Simulation summary

amorphous Al2O3 with 7.2 OH per nm², reaction O-[C4H12NSi]* + Mo(NtBu)2(NMe2)2 → O-Mo(NtBu)2(NMe2)* + [C4H12NSi]NMe2 (Mo(NtBu)2(NMe2)2 = bis(tert-butylimido)bis(dimethylamido)molybdenum) at a full inhibitor layer of bis(dimethylamino)dimethylsilane (bound by SiMe2(NMe2)2 + H* → SiC4H12N* + C2H7N; 1.8 per nm²), less one molecule per cell,, 1.11 nm² cell / r²SCAN+rVV10 (remark: not checked against measurements; an unconfirmed saddle; crowded by its periodic images; one patch of a glass that a learned potential made; other bonds change too; the slab has a lower form) / activation barrier from the adsorbed state 1.60 eV
amorphous SiO₂ with 4.1×10¹⁴ OH/cm², reaction O-H* + SiH(NMe2)3 → O-SiH(NMe2)2* + HNMe2 (SiH(NMe2)3 = tris(dimethylamino)silane), cell footprint 1.45 nm² / HSE06-D3(BJ)//r²SCAN+rVV10 (remark: r2SCAN+rVV10 missed its lab check on barriers; one patch of a glass that a learned potential made; the slab has a lower form) / activation barrier from the adsorbed state 0.72 eV / transition-state energy referenced to the reactants at infinite separation -0.62 eV
bare InN(11-20), reaction Sc (adatom) + In (top layer) → Sc (top layer) + In (adatom) (an adatom's exchange into the top layer), cell cross-section 1.40 nm² parallel to the surface / rev-vdW-DF2//r²SCAN+rVV10 (remark: not checked against measurements) / activation barrier from an intermediate 0.01 eV / Ea,rev 3.38 eV / overall barrier height, largest energy difference between any state and a later, higher one 0.03 eV
pristine TiN(100), reaction Mo(C6H6)2 → C12H11Mo* + H* (by C-H scission, on the surface's metal atoms) at a full inhibitor layer of butanethiol (bound by BuSH → C4H9S* + ½ H2; 5.6 per nm²), cell footprint 1.78 nm² / r²SCAN+rVV10 (remark: not checked against measurements; from a constrained structure, not a true saddle; its electronic state is in doubt; the inhibitors move aside, over an unknown barrier; the reference layer relaxed to a lower form) / activation barrier from the adsorbed state 7.00 eV
otherwise clean Si(001)-2×1 with one Ga atom occupying the closest equivalent top site that is not bonded to the site, reaction Cl* + H* → HCl(g) (recombinative desorption) at neighbouring atoms of two dimers in one row (Si-Cl and Si-H), cell cross-section 2.36 nm² parallel to the surface / r²SCAN+rVV10 (remark: this method missed its lab check on barriers; the saddle may be that of another motion) / energy barrier 2.53 eV / activation energy of the reverse reaction starting from the adsorbed products 0.11 eV / overall activation energy, largest rise from any state to a later one, with desorption included 2.80 eV
clean Si(001)-2x1, rebonded SB-stepped, reaction SiH4(g) → SiH3* + H* (dissociative adsorption) at the two atoms of the upper terrace's last dimer (bare Si and bare Si), cell cross-section 4.73 nm² parallel to the surface / r²SCAN+rVV10 (remark: this method missed its lab check on barriers; the steps were kept buckled, though a level form with spins is lower in some methods) / activation energy from the adsorbed state 0.38 eV / apparent barrier referenced to separated reactants -0.06 eV / Ea,rev 2.08 eV / overall barrier height, largest energy difference between any state and a later, higher one 0.38 eV
clean Ge(001)-2×1 at an in-plane strain of −3.0%, reaction SiH3CH3(g) → SiH2CH3* + H* (dissociative adsorption) at the two atoms of one dimer (bare Ge and bare Ge), cell cross-section 2.41 nm² parallel to the surface / rev-vdW-DF2//r²SCAN+rVV10 (remark: r2SCAN+rVV10 missed its lab check on barriers) / activation energy from the adsorbed state 0.78 eV / apparent barrier referenced to separated reactants 0.38 eV / Ea,rev 1.59 eV / overall barrier height, largest energy difference between any state and a later, higher one 0.78 eV
β-Si3N4(0001) with 6.0 NH2 and 6.0 NH per nm², etch step (*N)2(*NH)Si(CF3) + HF(g) → (*N)2SiF(CF3) + *NH2 (HF breaking the Si-N back bond (to *NH)), 1.50 nm² cell / r²SCAN+rVV10 (remark: this method missed its lab check on barriers; a higher saddle may lie on the way) / activation energy from the adsorbed state 1.97 eV / ΔE‡ measured from the separated reactants 1.24 eV / activation energy Ea of the reverse reaction from an intermediate 0.45 eV
chlorine-covered silicon (001) 2×1 surface, reaction Sn (second layer) + Si (top layer) → Sn (top layer) + Si (second layer) (direct exchange between the top two layers; the two bonded atoms swap places directly, with no adatom or vacancy to help), cell cross-section 2.36 nm² parallel to the surface / HSE06-D3(BJ)//r²SCAN+rVV10 (remark: not checked against measurements) / energy barrier 3.03 eV / Ea,rev 3.00 eV
Si0.5Ge0.5(100)-(2×1), with one F on each dimer atom, etch step (*Ge)(*Si)SiF2 + H(g) → (*Si)SiHF2 + *Ge• (H• breaking the Si-Ge back bond, from the Si side; once the site has reacted with 1 F2), at a site where one Si atom starts bonded to F at 1.59, F at 1.59, Si at 2.34, Ge at 2.38 Å, 1.22 nm² cell / r²SCAN+rVV10 (remark: this method missed its lab check on barriers; no saddle was found; one random arrangement of the alloy; semilocal DFT tends to lower or remove radicals' barriers) / ETS − EIS 0.00 eV
otherwise H-terminated 4H-SiC(000-1) with bilayer steps, reaction Cl* + H* → HCl(g) (recombinative desorption) at two neighbouring atoms of a step's edge (Si-Cl and Si-H), cell cross-section 2.62 nm² parallel to the surface / RPBE//r²SCAN+rVV10 (remark: r2SCAN+rVV10 missed its lab check on barriers; a spin crossing wasn't calculated; no saddle was found) / energy barrier 3.45 eV
amorphous MoO₃ with an OH density of 4.1 nm⁻², as a model of native Mo oxide, reaction C6H11O* + H* → C6H12O at a full inhibitor layer of 3-hexyne (bound by hexyne + H* → C6H11*; 2.7 per nm²), cell footprint 1.46 nm² / HSE06-D3(BJ)//r²SCAN+rVV10 (remark: r2SCAN+rVV10 missed its lab check on layers' densities and losses; one patch of a glass that a learned potential made; the reference surface relaxed to a lower form) / energy barrier 1.33 eV / reaction energy with products adsorbed 0.87 eV / ΔE_rxn to the separated products 2.52 eV / desorption energy of the gaseous by-product 1.65 eV